PBEsol on HSE06 geometries run on Si, C–C defect pair (C(i)–C(i)), charge -1, spin 1/2, about Cs symmetry, nucleus: Si with 4 Si at 2.32 to 2.36 Å, 5.12 Å from the atom with the most spin, mean of 2 alike (remark: the isotropic part lacks core polarization) finished: isotropic hyperfine constant a(²⁹Si) = -19.1 MHz, axial spin-dipolar term b of the ²⁹Si A-tensor (A∥ = a_iso + 2b) = -1.52 MHz